Simulation summary

| crystal | case | theory | vertical ionization energy [eV] | adiabatic ionization energy [eV] |
|---|---|---|---|---|
| gaseous AsH2Et | name: ethylarsine | PBE0-D3(BJ)//ωB97X-D3(BJ) | 9.30 | 8.71 |